First-principles data

compound, space group, theory, B0 [GPa]
ZnIn₄As₄Te, #9, r2SCAN meta-GGA, 54
AgMgPS₄, #7, r2SCAN+rVV10, 38
Nb₄GaC₃, #194, r2SCAN meta-GGA, 231
Ti₃₃N₃₈, #123, r2SCAN meta-GGA, 155
ThPt₃, #194, r2SCAN meta-GGA, 188
HgSn₁₅S₁₆, #36, r2SCAN+rVV10, 30
Pd5ZnSe, P4/mmm, r2SCAN meta-GGA, 152
LuBi₃O₆, #2, r2SCAN+U, 33
K₂InCr₂HfSe₈, #12, r2SCAN meta-GGA, 39
TlHf₉TaO₂₁, #2, r2SCAN meta-GGA, 140
TlInCl₂, #198, r2SCAN+rVV10, 21
Y₅GaTe₄, #87, r2SCAN+rVV10, 64
LaTaO₄, #33, r2SCAN meta-GGA, 154
SrLa₈Zr₇N₁₆, #1, r2SCAN meta-GGA, 175
half-Heusler NbIrSn, -, r2SCAN meta-GGA, 187
Gd₄Cr₄SiO₂₀, #141, r2SCAN meta-GGA, 101
MgCd₃Te₄, #215, r2SCAN+rVV10, 42
Pa2CuAu3, Fmmm, r2SCAN meta-GGA, 135
Ni₈AgBe₃Si₄, #221, r2SCAN meta-GGA, 209
Cd₂GeSiAsP₃, #1, r2SCAN meta-GGA, 75
YMgNi4, F-43m, r2SCAN meta-GGA, 134
Ba₃Pt₂Bi₇, #10, r2SCAN+rVV10, 50
AgHg₃InTeS₄, #1, r2SCAN+rVV10, 54
CuNbO3, R3c, r2SCAN+U, 171